At the RPBE-D3//r2SCAN+rVV10 level, SiHCl3 adsorbed on bare β-Si3N4(0001) (coverage 0.67 per nm², reacted: split into SiHCl2 (on N and Si) and Cl (on Si), 1 Si-Cl bond opened) (remark: not checked against measurements; the surface is metastable, as it has a lower form; other products may be lower) shows a reactive adsorption energy relative to the gas-phase molecule (negative = exothermic) of -3.45 eV. At the RPBE-D3//r2SCAN+rVV10 level, Zr(NMe2)4 adsorbed on Ge(100)-(2×1), with one OH and one H on each dimer, and every OH on the same side of the row (coverage 0.78 per nm², reacted: ZrC8H25N4 (with H from the surface, on O)) (remark: not checked against measurements; other products may be lower) shows a reactive adsorption energy relative to the gas-phase molecule (negative = exothermic) of -2.39 eV. At the r2SCAN+rVV10 level, GeH4 on chlorinated rutile TiO2(110) (2.6 terminal Cl and 2.6 bridging Cl per nm²) (coverage 0.87 per nm², reacted: split into GeH2 (on Cl and O) and H2 (unbound), 2 Ge-H bonds opened and 1 H-H bond formed) (remark: not checked against measurements; depends on the slab's thickness; other products may be lower) shows a reactive adsorption energy relative to the gas-phase molecule (negative = exothermic) of -0.63 eV.